First-principles data

rev-vdW-DF2 predicts that IrF adsorbed on Ir(111) precovered with 23.3 B per nm² (1.03 nm² cell) (remark: this method missed its lab check on clean surfaces; the surface itself rearranges; the search may have missed a lower arrangement of the layer) has a formation energy with Ir(s), HF(g) and H2(g) as reference states of -0.57 eV and a change in adsorption energy relative to the clean surface (positive = weaker binding) of -1.27 eV.
rev-vdW-DF2 gives CH2OH* on Al/Ru-terminated RuAl(110) (remark: this method missed its lab check) an E_f [CH4(g)/H2O(g)/H2(g) reference] of 0.89 eV.
rev-vdW-DF2 gives N(ads) on Ru(0001) predosed with Cl to 5.9 atoms per nm² (A = 1.02 nm²) (remark: this method missed its lab check on clean surfaces) a formation energy with NH3(g) and H2(g) as reference states of 0.18 eV and a change in adsorption energy relative to the clean surface (positive = weaker binding) of 0.55 eV.
optB88-vdW//rev-vdW-DF2 predicts that the HCO adsorbate on the Rh(111) slab with a pre-existing adlayer of 1.9 Cp rings/nm² (A = 1.57 nm²) (remark: the same calculation in rev-vdW-DF2 missed its lab check on clean surfaces) has an E_f [CH4(g)/H2O(g)/H2(g) reference] of 1.11 eV.